First-principles data

Ti2VC2Si (space group P3m1) by DFT-PBEsol → N(E) within ~0.4 eV of E_F 0.352 states/eV per atom, G_Hill 152.0 GPa, VRH Young's modulus 367.6 GPa, elastic stiffness c11 387.6 GPa, elastic stiffness c12 105.6 GPa, elastic stiffness c13 132.0 GPa
TiSn3S6Te2 (space group P3m1), under uniaxial strain of -3% in the [11-20] direction by mTASK → N(E) within ~0.4 eV of E_F 0.195 states/eV per atom
YFe2SiGe (space group I4mm) by DFT-r2SCAN (remark: doubtful: it relaxed to a cell whose proportions differ from the given one's by over 8%) → N(E) within ~0.4 eV of E_F 0.401 states/eV per atom, spin polarisation of the electronic states near the Fermi level -13.70 %, highest Γ-point phonon frequency of the simulation cell 387.6 cm⁻¹, maximum site-projected spin moment 2.713 Bohr magnetons, alloy formation enthalpy from the I4/mmm parent compounds YFe2Ge2 and YFe2Si2 -45.79 meV/atom
SnGe7C4 (space group P3m1), under uniaxial strain of -0.5% in the [11-20] direction by PBEsol+SOC → N(E) within ~0.4 eV of E_F 0.157 states/eV per atom
HfNb2Mo3N6 (space group P312) by r2SCAN-L → N(E) within ~0.4 eV of E_F 0.388 states/eV per atom
In5GaN4As2 (space group P1) by DFT-HSE06 → N(E) within ~0.4 eV of E_F 0.055 states/eV per atom, alloy formation enthalpy from the Imm2 parent compounds In3N2As and Ga3N2As 16.02 meV/atom
Y2Ag3 (space group I4/mmm) by AM05 → N(E) within ~0.4 eV of E_F 0.663 states/eV per atom
TiNb2Ni3 (space group P4/mmm) by r2SCAN+rVV10 → N(E) within ~0.4 eV of E_F 1.012 states/eV per atom
HfTa2W3C6 (space group P4/mmm) by DFT (LDA) → N(E) within ~0.4 eV of E_F 0.393 states/eV per atom
Nb2V2Au3 (space group P3m1) by DFT (LDA) (remark: not the ground state) → N(E) within ~0.4 eV of E_F 1.149 states/eV per atom, spin polarisation of the electronic states near the Fermi level 6.44 %, maximum site-projected spin moment 1.491 Bohr magnetons
Ni3MgC (space group Pm-3m) by DFT-PBEsol → N(E) within ~0.4 eV of E_F 0.724 states/eV per atom, highest Γ-point phonon frequency of the simulation cell 702.8 cm⁻¹
NbSnO4 (space group P213) by r2SCAN+rVV10 → N(E) within ~0.4 eV of E_F 0.198 states/eV per atom
MoIr2Zn (space group Cmmm) by DFT-r2SCAN → N(E) within ~0.4 eV of E_F 0.493 states/eV per atom
Si2Ge3C (space group Imm2) by DFT (LDA) → N(E) within ~0.4 eV of E_F 0.046 states/eV per atom, G_Hill 77.64 GPa, VRH Young's modulus 187.6 GPa, highest Γ-point phonon frequency of the simulation cell 656.4 cm⁻¹, alloy formation enthalpy from the Imm2 parent compounds Si5C and Ge5C 75.53 meV/atom, isotropic Poisson ratio (VRH) 0.208
Sr4IrRu (space group P4/mmm) by DFT-HSE06 → N(E) within ~0.4 eV of E_F 0.555 states/eV per atom, highest Γ-point phonon frequency of the simulation cell 158.2 cm⁻¹
HfTe (space group P4/nmm) by rev-vdW-DF2 → N(E) within ~0.4 eV of E_F 0.664 states/eV per atom
FeMn2CoAl2 (space group I4/mmm) by MS-PBEl → N(E) within ~0.4 eV of E_F 0.668 states/eV per atom, spin polarisation of the electronic states near the Fermi level -45.62 %, maximum site-projected spin moment 3.310 Bohr magnetons
Sr3La3AlGa2Si3 (space group C2) by DFT-r2SCAN → N(E) within ~0.4 eV of E_F 0.526 states/eV per atom
Ti2NbAl9 (space group P-3m1) by DFT-r2SCAN → N(E) within ~0.4 eV of E_F 0.522 states/eV per atom, G_Hill 77.93 GPa, VRH Young's modulus 192.8 GPa, highest Γ-point phonon frequency of the simulation cell 358.8 cm⁻¹, alloy formation enthalpy from the Pm-3m parent compounds TiAl3 and NbAl3 1.468 meV/atom, isotropic Poisson ratio (VRH) 0.237
Ta2TiCo9 (space group P-3m1), (0001) plane strained biaxially by +3% by mBEEF → N(E) within ~0.4 eV of E_F 0.784 states/eV per atom
Zr2Co3Al (space group R-3m) by DFT-HSE06 → N(E) within ~0.4 eV of E_F 0.476 states/eV per atom
RhCu2Ag2 (space group C2/m) by DFT-HSE06 → N(E) within ~0.4 eV of E_F 0.299 states/eV per atom, G_Hill 32.78 GPa, VRH Young's modulus 90.46 GPa, highest Γ-point phonon frequency of the simulation cell 196.5 cm⁻¹, alloy formation enthalpy from the I4/m parent compounds RhCu4 and RhAg4 59.19 meV/atom, isotropic Poisson ratio (VRH) 0.380
CaEuSn4 (space group P2/m) by DFT-r2SCAN → N(E) within ~0.4 eV of E_F 0.346 states/eV per atom, spin polarisation of the electronic states near the Fermi level 68.70 %, highest Γ-point phonon frequency of the simulation cell 169.9 cm⁻¹, maximum site-projected spin moment 6.970 Bohr magnetons, alloy formation enthalpy from the P-3m1 parent compounds CaSn2 and EuSn2 0.305 meV/atom
La3RhZn2 (space group P4/mmm) by WC → N(E) within ~0.4 eV of E_F 0.907 states/eV per atom
HfZr5In3N3 (space group Cm) by DFT-r2SCAN → N(E) within ~0.4 eV of E_F 0.392 states/eV per atom
Y6LuScO2 (space group Fm-3m) by DFT-r2SCAN → N(E) within ~0.4 eV of E_F 1.135 states/eV per atom, highest Γ-point phonon frequency of the simulation cell 291.2 cm⁻¹, alloy formation enthalpy from the Pm-3m parent compounds Y3ScO and Y3LuO 1.254 meV/atom
In7N3As3Sb (space group Imm2), -2.4% uniaxial deformation along [001], cell otherwise fixed by WC → N(E) within ~0.4 eV of E_F 0.144 states/eV per atom
Si6GeCSn4 (space group C2), (001) plane strained biaxially by -1.2% by OFR2 → N(E) within ~0.4 eV of E_F 0.126 states/eV per atom
Hf2In (space group P63/mmc) by DFT (LDA) → N(E) within ~0.4 eV of E_F 0.947 states/eV per atom, highest Γ-point phonon frequency of the simulation cell 184.9 cm⁻¹
Sr2Au4ZnAgAl4 (space group C2/m), at 2 GPa by r2SCAN+D4 → N(E) within ~0.4 eV of E_F 0.300 states/eV per atom
Ta10AgAu (space group C2/m) by rev-vdW-DF2 → N(E) within ~0.4 eV of E_F 0.958 states/eV per atom
Sr3Ca3CoCu2Al3 (space group Cm) by r2SCAN+rVV10 → N(E) within ~0.4 eV of E_F 0.844 states/eV per atom